Simulation summary

* orthorhombic ordered AlP0.25As0.75 [No. 38]: PBEsol+D3(BJ) m_e* 0.37 m₀
* orthorhombic SnBrI [No. 62]: vdW-DF2 m_e* 0.49 m₀
* KScRu2O6 [P4/mmm]: GGA-PBEsol V/N 11.3 Å^3/atom
* monoclinic ordered Ba0.5Sr0.5Ga2 [No. 10]: SevenNet-0 (machine-learned potential) (remark: without LO-TO splitting) highest phonon wavenumber at q = 0 (without LO–TO splitting) 168 1/cm
* LiVOsSn [F-43m]: DFT-LDA (remark: doubtful: the gap is so narrow that the bands may be crossed or inverted) calculated min. direct gap 0.765 eV
* cubic Cu2TiO4 [No. 227], at the lattice parameters of Fe2TiO4: GGA-PBEsol calculated energy band gap 0.00 eV
* trigonal Y9Al3SO2 [No. 164], uniaxially strained by -0.75% along [0001]: PET-OMat-S (machine-learned potential) strain energy per atom 0.367 meV/atom, applied uniaxial stress (σ > 0 for tension) -0.688 GPa
* HfTi4N5 [Immm]: r²SCAN largest Ti–ligand distance in the first coordination shell 2.203 Å
* monoclinic MoReTe4 [No. 11]: DFT-LDA (remark: doubtful: it includes the strain energy of another functional's geometry) formation energy per atom -0.13 eV per atom
* monoclinic Sr2ZrSnO6 [No. 14]: MS1 (remark: doubtful: it includes the strain energy of another functional's geometry) formation energy per atom -2.92 eV per atom
* trigonal Pd7Ge2Si2 [No. 156]: SevenNet-l3i5 (machine-learned potential) (remark: doubtful: it relaxed to a cell whose proportions differ from the given one's by over 8%) formation energy per atom -0.45 eV per atom
* cubic Y3As4 [No. 220]: GGA-PBEsol density of states N(E) averaged over approximately E_F ± 0.4 eV 0.626 states/eV per atom
* tetragonal Sr2CoSbO6 [No. 87]: r²SCAN (remark: not the ground state; doubtful) formation energy per atom -2.27 eV per atom
* orthorhombic Mo2VReTe8 [No. 44]: PBEsol+DMFT largest long-lived d-shell local moment in the paramagnetic state 0.084 Bohr magnetons, largest instantaneous d-shell moment m_inst 1.915 Bohr magnetons
* orthorhombic Cu3ZnAl2 [No. 74]: PET-MAD-S 1.6 (machine-learned potential) formation energy per atom -0.19 eV per atom
* tetragonal Hf5MoCo4 [No. 123], +1.5% shear deformation between [100] and [001]: GGA-PBEsol density of states N(E) averaged over approximately E_F ± 0.2 eV 0.915 states/eV per atom, DOS spin polarization near E_F 1.32 %, highest spin magnetic moment among all atomic sites 0.640 Bohr magnetons, strain energy per atom 0.585 meV/atom, τ 0.815 GPa